First-principles data

Task: estimate the HISS result for O vacancy with 2 added H atoms near the amorphous HfO2/amorphous In2O3 interface (1.0 Å into the amorphous HfO2 from interface 1) (remark: one site in one model; a lower structure may be missing; not checked against measurements).
Answer: energy required to remove 2 H as free atoms, with the charge staying at +2 5.59 eV

Q: What does DFT-r2SCAN give for O vacancy with 2 added H atoms near the amorphous Al2O3/amorphous InGaZnO4 interface (5.1 Å into the amorphous Al2O3 from interface 2) (remark: one site in one model; includes a wider rearrangement of the stack; a lower structure may be missing; not checked against measurements)?
A: The energy required to remove 2 H as free atoms, with the charge staying at +2 is 4.94 eV.

Q: What does DFT-r2SCAN give for O vacancy with 2 added H atoms near the amorphous Al2O3/amorphous SiO2 interface (2.1 Å into the amorphous Al2O3 from interface 1) (remark: one site in one model; an unsure charge correction; a lower structure may be missing; the passivant doesn't stay bonded at the defect; not checked against measurements)?
A: The binding energy of 2 H relative to free atoms (positive = bound), with the Fermi level at the valence band maximum of amorphous Al2O3 is 6.88 eV.

Q: What does HISS give for O vacancy with 2 added H atoms near the amorphous HfO2/amorphous InGaZn4O7 interface (0.2 Å into the amorphous HfO2 from interface 1) (remark: one site in one model; includes a wider rearrangement of the stack; not checked against measurements)?
A: The energy required to remove 2 H as free atoms, with the charge staying at +1 is 3.09 eV.